DFT results

tetragonal Bi2Pd5Y (I4/mmm) by r²SCAN -> lowest plasma frequency of any direction 3.28 eV, highest plasma frequency of any direction 4.30 eV, root-mean-square Fermi velocity 5.92 10⁵ m/s, resistivity times mean free path 20.0 10⁻¹⁶ Ω m², resistivity times mean free path, along the best axis 17.3 10⁻¹⁶ Ω m², resistivity times mean free path, along the worst axis 29.0 10⁻¹⁶ Ω m²
tetragonal Al32Ge4Na5 (P-4m2) by r2SCAN+rVV10 -> lowest plasma frequency of any direction 1.09 eV, highest plasma frequency of any direction 7.22 eV, plasma frequency along a 7.22 eV, plasma frequency along b 7.22 eV, plasma frequency along c 1.09 eV, root-mean-square Fermi velocity 8.74 10⁵ m/s
Au3Ti6N4 (R3m) by r²SCAN -> lowest plasma frequency of any direction 0.90 eV, highest plasma frequency of any direction 2.42 eV, plasma frequency along a 2.42 eV, plasma frequency along b 2.42 eV, plasma frequency along c 0.90 eV, root-mean-square Fermi velocity 2.16 10⁵ m/s
monoclinic C9U4Zr5 (C2/m) by r²SCAN -> lowest plasma frequency of any direction 1.98 eV, highest plasma frequency of any direction 2.32 eV, plasma frequency along a 2.07 eV, plasma frequency along b 2.32 eV, plasma frequency along c 2.02 eV, root-mean-square Fermi velocity 2.50 10⁵ m/s
cubic Co4Fe3Ga (Im-3m) by r²SCAN -> lowest plasma frequency of any direction 5.20 eV, highest plasma frequency of any direction 5.20 eV, plasma frequency along a 5.20 eV, plasma frequency along b 5.20 eV, plasma frequency along c 5.20 eV, root-mean-square Fermi velocity 8.21 10⁵ m/s
rhombohedral HfN2Tm (R-3m) by r²SCAN -> lowest plasma frequency of any direction 6.42 eV, highest plasma frequency of any direction 6.78 eV, plasma frequency along a 6.42 eV, plasma frequency along b 6.42 eV, plasma frequency along c 6.78 eV, root-mean-square Fermi velocity 9.88 10⁵ m/s
orthorhombic Ir2Ta (Pnma) by r²SCAN -> lowest plasma frequency of any direction 2.32 eV, highest plasma frequency of any direction 4.63 eV, plasma frequency along a 3.85 eV, plasma frequency along b 4.63 eV, plasma frequency along c 2.32 eV, root-mean-square Fermi velocity 4.15 10⁵ m/s